DFT results

the first transition state for Sn-O bond cleavage by HF with H₃O⁺ in the SnO₂ cluster model Sn(OH)₃-OSn(OH)₃ in water (3 further explicit waters, etchant at 1 mol/L, its parts already together, a path on which the metal first binds the new group; at this point: Sn-F forms and 2 H transfers) was studied in ωB97M-V/SMD//B3LYP-D4, where its Sn-O Wiberg bond order (bond to the leaving group) equals 0.38, its intrinsic atomic orbital charge on the central Sn equals 1.98 e, its intrinsic atomic orbital charge on the leaving O equals -0.84 e and its Sn-F Wiberg bond order (forming bond) equals 0.04.